According to r2SCAN+rVV10, Ag2Br3ClCs6 in C2/m has a me* (DOS) of 0.64 m_0, an effective DOS Nc (T = 300 K) of 1.3e+19 per cm³, an energy offset of the second conduction band from the first of 0.12 eV, a valence-band hole effective mass of 4.3 m_0, a valence band DOS mass of 9.3 m_0 and an effective density of states for holes at T = 300 K of 7.1e+20 per cm³.
At the r2SCAN level, NaNb3O8 in Pmmn shows a me* (DOS) of 2.5 m_0, an effective DOS Nc (T = 300 K) of 1e+20 per cm³, an energy offset of the second conduction band from the first of 0.00 eV, a valence-band hole effective mass of 5.0 m_0, a valence band DOS mass of 6.4 m_0 and an effective density of states for holes at T = 300 K of 4.1e+20 per cm³.
According to r2SCAN, NaO3RbSn in C2/c has a me* (DOS) of 0.40 m_0, an effective DOS Nc (T = 300 K) of 6.4e+18 per cm³, an energy offset of the second conduction band from the first of 3.06 eV, a valence-band hole effective mass of 4.1 m_0, a valence band DOS mass of 10 m_0 and an effective density of states for holes at T = 300 K of 7.9e+20 per cm³.
According to r2SCAN+rVV10, Li2AgBr2Cl in Cmc21 has a me* (DOS) of 0.43 m_0, an effective DOS Nc (T = 300 K) of 7.1e+18 per cm³, an energy offset of the second conduction band from the first of 1.89 eV, a valence-band hole effective mass of 5.6 m_0, a valence band DOS mass of 6.9 m_0 and an effective density of states for holes at T = 300 K of 4.5e+20 per cm³.